Calculated properties

| crystal | system | functional | remark | result |
|---|---|---|---|---|
| clean Mo(110) | one impact of a neutral 15 eV Ar atom, incident along the normal, on a line that passes 0.87 Å from Mo at the top and 0.84 Å from Mo 2.1 Å below the top, slab at 0 K, at the moment of the greatest force on the projectile | r2SCAN molecular dynamics | one trajectory, not a mean | projectile force F_proj 31.4 eV/Å; d(projectile–nearest Mo) 1.72 Å; depth of the incident particle beneath the highest host atom (negative when above) -1.35 Å; instantaneous projectile kinetic energy 3.50 eV |
| neutral Ne atom interacting with a neutral Te atom in vacuum | energies in the center-of-mass system, classical scattering by the repulsive branch of the lowest state identified | scalar-relativistic LDA | not checked against measurements | transport cross section at 100 eV 3.40 Å²; transport cross section at 300 eV 2.09 Å²; transport cross section at 1000 eV 1.02 Å²; transport cross section at 3000 eV 0.481 Å² |
| titanium-doped ZrO2, monoclinic P21/c polymorph, 9.38% cation-site doping | zero stress, one Zr29Ti3O64 special quasirandom structure (SQS) | r2SCAN+rVV10 | - | average QTAIM atomic charge of Ti 2.35 e; average QTAIM atomic charge of Zr 2.68 e; average QTAIM atomic charge of O -1.32 e |
| gaseous GeF4(PMe3)⁺ | doublet, in loosely held pieces, cation of: tetrafluoro(trimethylphosphine)germanium | ωB97X-D3(BJ) | - | Hirshfeld charge of the germanium atom 0.79 e; algebraically smallest Hirshfeld charge of an individual fluorine atom -0.19 e; most positive fluorine Hirshfeld atomic charge -0.17 e; unpaired spin population on germanium from Hirshfeld analysis 0.01; lowest Hirshfeld spin population on a single F atom 0.00; highest Hirshfeld-partitioned spin population at a single F center 0.01 |
| amorphous InGaZnO4 cooled from the melt at 3 K/ps | O atom (of a hydroxyl; neighbours Zn at 1.96 Å (which has 4 O), Zn at 2.01 Å (5 O); H at 0.968 Å; 0.97 Å from the defect) at an O vacancy holding two H (charge +2; as one H on metal and a hydroxyl; the missing O was bonded to 1 In, 1 Ga and 1 Zn; nearest metals In at 2.0 Å, Ga at 2.0 Å, Zn at 2.5 Å, Zn at 2.9 Å and Ga at 2.9 Å) | r2SCAN ΔSCF | a learned potential made the glass; without the cell's charged background, about 0.2 eV higher per unit of positive charge | O 1s chemical shift in binding energy, referenced to the average of all O sites in the defect-free film 1.13 eV |
| hexagonal boron nitride | C_B, at the measured lattice, charge 0, spin 1/2, about C3v symmetry, nucleus: N with 3 B at 1.44 to 1.45 Å, 2.89 Å from the atom with the most spin, mean of 3 alike | r2SCAN on HSE06 geometries | in a test radical the isotropic part was over 25% off the all-electron value | ¹⁴N isotropic hyperfine coupling constant 0.41 MHz; ¹⁴N anisotropic hyperfine constant b (A∥ = a + 2b) 0.62 MHz |
| SiF3N(CH3)2 adsorbed at the (011) face of IrSi with Si termination (axis convention b < a < c) | - | r2SCAN+rVV10//rev-vdW-DF2 | the same calculation in rev-vdW-DF2 missed its lab check on binding energies | Gibbs free energy change on adsorption (harmonic) at 200 °C and 10 Pa 0.16 eV; Gibbs free energy change on adsorption (harmonic) at 300 °C and 10 Pa 0.45 eV; Gibbs free energy change on adsorption (harmonic) at 400 °C and 10 Pa 0.73 eV |
| reaction HI* → H* + I* on Mo/N-terminated β-Mo2N(001) | - | harmonic transition-state theory on RPBE//rev-vdW-DF2 | - | log10(k1/s⁻¹), forward step, T = 200 °C 10.8; log10(k1/s⁻¹), forward step, T = 300 °C 11.1; log10(k1/s⁻¹), forward step, T = 400 °C 11.4; log10 of the reverse rate constant in s⁻¹ at 300 °C, per site at unit coverages -7.5; log₁₀ of the surface reaction probability per collision from the gas phase at 300 °C -2.5 |